Calculated properties

Al(C2H5)3 adsorbed on Al/Ni-terminated NiAl(110)
functional: rev-vdW-DF2
shortest adsorbate-to-substrate Al–Ni bond distance: 2.59 angstrom
shortest adsorbate-surface Al-Al bond length: 2.72 angstrom
shortest adsorbate-to-substrate C–Al bond distance: 2.20 angstrom
largest Al-C bond length inside the adsorbate: 2.26 angstrom
maximum C-C bond length within the adsorbate: 1.54 angstrom